Simulation summary

r²SCAN gives Zn10Ag2La (No. 69) a reflection dip wavelength λ_dip of 660 nm and a reflectance R(λ_dip) of 69 %.

r²SCAN gives ZnCo2Ti2 (No. 127) a reflection dip wavelength λ_dip of 460 nm and a reflectance R(λ_dip) of 54 %.

r²SCAN gives Ba2PdAg (P21/m) a reflection dip wavelength λ_dip of 460 nm and a reflectance R(λ_dip) of 40 %.

r²SCAN gives Sc3HfZr4N8 (R-3m) a reflection dip wavelength λ_dip of 460 nm and a reflectance R(λ_dip) of 3 %.

r²SCAN predicts that ScCu2Ga (P63/mmc) has a reflection dip wavelength λ_dip of 670 nm and a reflectance R(λ_dip) of 36 %.

r²SCAN predicts that Al3Ga4InLa2 (No. 115) has a reflection dip wavelength λ_dip of 520 nm and a reflectance R(λ_dip) of 61 %.

r²SCAN gives Al4La (No. 139) a reflection dip wavelength λ_dip of 520 nm and a reflectance R(λ_dip) of 57 %.

r²SCAN predicts that Al2GaIrSc3Ge2 (No. 38) has a reflection dip wavelength λ_dip of 490 nm and a reflectance R(λ_dip) of 46 %.

r²SCAN gives ZnAuSr2 (No. 38) a reflection dip wavelength λ_dip of 410 nm and a reflectance R(λ_dip) of 39 %.

r²SCAN predicts that In4Ag2PdLa (No. 166) has a reflection dip wavelength λ_dip of 420 nm and a reflectance R(λ_dip) of 55 %.

r²SCAN gives Ca5Ni3 (I4/mcm) a reflection dip wavelength λ_dip of 450 nm and a reflectance R(λ_dip) of 53 %.

r²SCAN predicts that Sn2Fe3S2 (No. 166) has a reflection dip wavelength λ_dip of 430 nm and a reflectance R(λ_dip) of 39 %.

r²SCAN gives Zn3Ag2 (No. 139) a reflection dip wavelength λ_dip of 600 nm and a reflectance R(λ_dip) of 68 %.

r²SCAN gives Ca2C2At (No. 15) a reflection dip wavelength λ_dip of 650 nm and a reflectance R(λ_dip) of 11 %.

r²SCAN gives RuFeSi2 (No. 51) a reflection dip wavelength λ_dip of 730 nm and a reflectance R(λ_dip) of 42 %.

r²SCAN gives AlMg3Sc4 (No. 166) a reflection dip wavelength λ_dip of 560 nm and a reflectance R(λ_dip) of 55 %.

r²SCAN gives Pd3Hf2 (No. 63) a reflection dip wavelength λ_dip of 480 nm and a reflectance R(λ_dip) of 33 %.

r²SCAN gives AuPdO2 (No. 12) a reflection dip wavelength λ_dip of 460 nm and a reflectance R(λ_dip) of 28 %.

r²SCAN gives Ir2Sr2O7 (No. 227) a reflection dip wavelength λ_dip of 610 nm and a reflectance R(λ_dip) of 4 %.

r²SCAN predicts that AuRuHf2 (No. 123) has a reflection dip wavelength λ_dip of 420 nm and a reflectance R(λ_dip) of 38 %.

r²SCAN predicts that ZnSc2B2 (No. 65) has a reflection dip wavelength λ_dip of 650 nm and a reflectance R(λ_dip) of 32 %.

r²SCAN gives CuAu4Zn3 (I4/mmm) a reflection dip wavelength λ_dip of 480 nm and a reflectance R(λ_dip) of 52 %.

r²SCAN predicts that Al3Pd2Ni (No. 123) has a reflection dip wavelength λ_dip of 530 nm and a reflectance R(λ_dip) of 26 %.

r2SCAN+rVV10 gives AuTlBr3 (No. 36) a reflection dip wavelength λ_dip of 430 nm and a reflectance R(λ_dip) of 13 %.

r2SCAN+rVV10 gives La6NTe5 (No. 12) a reflection dip wavelength λ_dip of 660 nm and a reflectance R(λ_dip) of 15 %.

r²SCAN gives SnPbFr (No. 129) a reflection dip wavelength λ_dip of 620 nm and a reflectance R(λ_dip) of 31 %.

r²SCAN gives GaAu4Ca5 (No. 123) a reflection dip wavelength λ_dip of 410 nm and a reflectance R(λ_dip) of 39 %.

r2SCAN+rVV10 gives Bi2Zn2Sr (No. 139) a reflection dip wavelength λ_dip of 660 nm and a reflectance R(λ_dip) of 50 %.

r²SCAN gives Mg2YCa2 (No. 65) a reflection dip wavelength λ_dip of 460 nm and a reflectance R(λ_dip) of 45 %.

r²SCAN gives RuTiYSi2 (No. 119) a reflection dip wavelength λ_dip of 430 nm and a reflectance R(λ_dip) of 47 %.

r²SCAN gives GaZnRh2Sc4 (No. 166) a reflection dip wavelength λ_dip of 530 nm and a reflectance R(λ_dip) of 28 %.

r²SCAN predicts that Sc6NiPt5 (Cmmm) has a reflection dip wavelength λ_dip of 430 nm and a reflectance R(λ_dip) of 21 %.